Computed values

DFT-PBEsol predicts that AuInYZn (space group No. 216) has a resistivity ρ at 300 K of 14.1 μΩ-cm. DFT-r2SCAN predicts that YTiWIr2 (space group I-4m2) has a resistivity ρ at 300 K of 26.4 μΩ-cm.